First-principles data

Within B1WC, Ba2 C1 F2 N2 [P$\bar{3}$m1] (using the Sr$_2$CN$_2$F$_2$ cell parameters) is found to have a calculated band gap E$_g$ of 5.27 eV.
Ba2 Br5 Cl1 In1 Tl1 [P1] was studied in HSE06 hybrid DFT, where its calculated band gap E$_g$ equals 4.27 eV.
Within HSE06 hybrid DFT, Hg4SeTe3 [I-42m] is found to have a calculated band gap E$_g$ of 0.00 eV.
Al2 Ga1 P3 [P3m1] was studied in HSE06 hybrid DFT, where its calculated band gap E$_g$ equals 2.26 eV.
BeCd3Se4 [I-42m] (on the lattice of BeZn3Se4) was studied in DFT-LDA, where its calculated band gap E$_g$ equals 1.34 eV.
Within HSEsol, Te2 Ti3 [I4/mmm] is found to have a calculated band gap E$_g$ of 0.00 eV.
Cs2KZrOH5 [I4mm] (-0.5% uniaxial strain along [100]) was studied in DD-RSH-CAM+SOC, where its calculated band gap E$_g$ equals 4.71 eV.
Within HSE06 hybrid DFT, F5 K1 Zr1 [Immm] ((001) biaxial strain, ε = -0.5%) is found to have a calculated band gap E$_g$ of 8.32 eV.
Pt4 S3 Se7 Sn1 [P3m1] was studied in rVV10, where its calculated band gap E$_g$ equals 0.00 eV.
antimony selenide (Sb$_2$Se$_3$) [Fdd2] was studied in TASK, where its calculated band gap E$_g$ equals 1.26 eV. As measured, Sb2Se3 (phase not stated) has a band gap of 1.2 eV (direct, approximate value).
Bi4 Hf1 Pt4 Ti2 [I$\bar{4}$2m] was studied in PBE0-1/3+SOC, where its calculated band gap E$_g$ equals 1.78 eV.
corundum-type vanadium sesquioxide was studied in HSE06 hybrid DFT (remark: doubtful), where its calculated band gap E$_g$ equals 1.10 eV. As measured, V2O3 (phase not stated) has a band gap of 0.6 eV (approximate, insulating phase below about 150 K).